Calculated properties

HSE06, on the structure from r2SCANh, of the electrons alone, at long wavelengths gives SrSnGeO5 (space group C2/c) a n (HSE06) of 1.816 and a HSE06 birefringence of 0.051.

HSE06, on the structure from r2SCANh, of the electrons alone, at long wavelengths gives Rb<sub>2</sub>TeS<sub>4</sub> (space group C2/m) a n (HSE06) of 2.289 and a HSE06 birefringence of 0.868.